compound & method & remark & Ec − EF at the interface [eV] & EF − Ev at the interface [eV] \\
\hline
monolayer WSe2 on Td-MoTe2 & r2SCAN+rVV10 with HSE06 band edges & this method failed a lab check: a barrier's change between two contacts, against spectra & 1.19 & 0.557 \\